| crystal | symmetry | case | theory | unit cell dimension a [angstrom] | lattice parameter c [angstrom] | mean distance between the dopant and its 4 nearest neighbours [angstrom] | volume change per atom [%] |
|---|---|---|---|---|---|---|---|
| rhombohedral Sn3Si4Ge7 | R3 | C replacing Ge (site 2 of 3), 1 in 14 | DFT (r2SCAN) | 10.61 | 9.867 | 2.033 | -5.108 |